Q: What does DFT (r2SCAN) give for a (001)-oriented cobalt diselenide surface (space group Fd$\bar{3}$m) (11.9 Å thick)?
A: The density of electronic states g(E) within roughly 0.2 eV on either side of the Fermi level is 0.652 states/eV per atom.

Q: What does HSE06+D3(BJ) give for Sb substituting for Te in Sr2TeI2 (space group P-3m1) (1 in 7) (remark: doubtful: it includes the strain energy of another functional's geometry)?
A: The energy of substitution is 2.92 eV.

Task: estimate the rev-vdW-DF2 result for Pt$_{5}$Se$_{9}$Te (space group P3m1).
Answer: density of electronic states g(E) within roughly 0.4 eV on either side of the Fermi level 0.274 states/eV per atom

Q: What does DFT-PBEsol give for Ti substituting for Fe (next to 2 Fe and 6 Si) in Fe2Si (space group P-3m1) (1 in 24)?
A: The lattice constant a is 3.911 Å, the lattice parameter c is 4.804 Å, the average distance from the impurity site to the 8 nearest atoms is 2.518 Å and the lattice volume change on a per-atom basis is 2.052 %.

Task: estimate the SCAN+rVV10 result for a $\mathrm{Hg_{Cu}}$ center in a sheet of CuC$_{4}$N$_{2}$H$_{4}$Cl$_{2}$ (1 out of 4).
Answer: ionisation energy 6.03 eV

Q: What does DFT (r2SCAN) give for MgYCu$_{2}$ (space group Fm$\bar{3}$m)?
A: The lattice constant a is 6.616 Å.

Q: What does hybrid DFT (HSE06) give for a neutral $\mathrm{v_{N}}$ center (next to 5 Hf and 1 Zr) in Hf$_{3}$ZrN$_{2}$ (space group C2/m) (simulation box of 36 atoms)?
A: The density of electronic states g(E) within roughly 0.4 eV on either side of the Fermi level is 0.476 states/eV per atom.

Q: What does hybrid DFT (HSE06) give for the (100) surface of Sr4Bi2O (space group I4mm) (9.9 Å film)?
A: The calculated direct gap E$_{g}$,dir is 0.570 eV.

Task: estimate the HSE12 result for WSTe (space group Pmma).
Answer: calculated direct gap E$_{g}$,dir 1.665 eV

Task: estimate the hybrid DFT (HSE06) result for a (10$\bar{1}$0)-oriented CoNi$_{2}$Cu$_{2}$ surface (space group P$\bar{3}$m1) (8.6 Å thick).
Answer: calculated band gap E$_{g}$ 0.00 eV

Task: estimate the HLE17 result for SrHgO$_{2}$ (space group R$\bar{3}$m).
Answer: calculated band gap E$_{g}$ 2.81 eV

Q: What does DFT (r2SCAN) give for a neutral $\mathrm{Va_{V}}$ center (next to 3 Cr, 7 Mn and 4 V) in V$_{4}$Cr$_{2}$Mn$_{3}$ (space group P$\bar{3}$m1) (simulation box of 36 atoms)?
A: The density of electronic states g(E) within roughly 0.4 eV on either side of the Fermi level is 0.672 states/eV per atom.

Q: What does rVV10 give for a sheet of Hf$_{2}$Zr$_{3}$Se$_{4}$Te$_{6}$ (space group Cm) (thickness of 2 layers)?
A: The density of electronic states g(E) within roughly 0.2 eV on either side of the Fermi level is 0.218 states/eV per atom.

Task: estimate the DFT (r2SCAN) result for a (101) film of Ta$_{2}$Al (~10 Å thick, outermost Al replaced by Ga).
Answer: WF 4.10 eV

Task: estimate the DFT-PBEsol result for RhTaO$_{4}$ (space group P2/c).
Answer: lowest Γ-point phonon frequency excluding acoustic modes (imaginary reported as negative) 102.8 cm^-1

Task: estimate the DFT-PBEsol result for a $\mathrm{Ge_{Bi}}$ center in Ba$_{2}$LuBiO$_{6}$ (space group C2/m) (1 out of 4).
Answer: energy of substitution -0.61 eV

Q: What does DFT (r2SCAN) give for a (11$\bar{2}$0)-oriented PtPd$_{2}$Ge$_{4}$ surface (space group R$\bar{3}$m) (9.8 Å thick)?
A: The surface formation energy is 0.98 J m⁻².

Task: estimate the EV93 result for SnSiO$_{4}$ (space group P6$_{3}$mc).
Answer: mean clamped-ion dielectric constant 2.160, long-wavelength index of refraction (isotropic average) 1.470 and signed birefringence (n$_{ε}$ − n$_{ω}$) 0.000

Task: estimate the hybrid DFT (HSE06) result for a (010)-oriented Sr$_{5}$Ca surface (space group Pmmn) (12.5 Å thick).
Answer: WF 2.60 eV

Q: What does DFT-PBEsol give for a $\mathrm{Pb_{Ba}}$ center in BaScCuTe$_{3}$ (space group Cmcm) (1 out of 6)?
A: The energy of substitution is 3.23 eV.

Q: What does SG4 give for a sheet of TeSe2?
A: The conduction band minimum below the vacuum level is 5.03 eV.

Task: estimate the MACE-MPA-0 (machine-learned potential) result for a $\mathrm{K_{Sr}}$ center in layered perovskite distrontium ruthenate (1 out of 10).
Answer: energy of substitution 2.65 eV

Q: What does hybrid DFT (HSE06) give for a $\mathrm{P_{Si}}$ center (site 6 of 9) in Sn$_{2}$Si$_{9}$C (space group P3m1) (1 out of 27)?
A: The energy of substitution is 0.54 eV.

Q: What does DFT-PBEsol give for a (101)-oriented TiNi$_{3}$Zn$_{2}$ surface (space group P4/mmm) (10.5 Å thick)?
A: The density of electronic states g(E) within roughly 0.2 eV on either side of the Fermi level is 0.767 states/eV per atom.